- (NH₂ + H)/GaN(101̄0) (1 NH₂ per top Ga site, 1 H per top N site), etch step *Ga + *NH2 + HF(g) + HF(g) → *Ga-F + HF(g) + NH3(g) (HF turning NH2 into NH3, with a second HF as the proton's relay), in-plane cell area of 0.99 nm²: r2SCAN+rVV10 interatomic distance between the newly bonded Ga and F atoms in the product 1.82 angstrom